First-principles data

The reaction O-H* + AlMe2(OiPr) → O-AlMe(OiPr)* + CH4 (first ligand exchange) on monoclinic ZrO₂(1̄11) with a hydroxylated surface: terminal OH 2.3 nm⁻², bridging OH 2.3 nm⁻², H₂O 2.3 nm⁻² (periodic surface cell, 1.33 nm²) was studied in r²SCAN+rVV10, where its Bader charge of the reacting H atom at the transition state equals 0.49 e, its Bader charge of the reacting Al atom at the transition state equals 2.51 e and its Bader charge of the reacting C atom at the transition state equals -0.61 e.